| Compound | Method | Remark | Conduction band discontinuity ΔE<sub>c</sub> (positive if higher in the film) [eV] |
|---|---|---|---|
| I4/mmm XeF2(110) on R-3m GeSb2Te4(0001) | r2SCAN+rVV10 with HSE06 band edges | this method missed its lab check | 0.46 |